* Sn5Ge10C (#156): DFT-PBEsol average volume per atom 25 A^3/atom
* WMo2Se6 (#187), +1.5% biaxial strain in the (0001) plane: GFN1-xTB (tight binding) (remark: doubtful: it relaxed to a cell whose proportions differ from the given one's by over 8%) conduction-band effective mass 1.03 m_0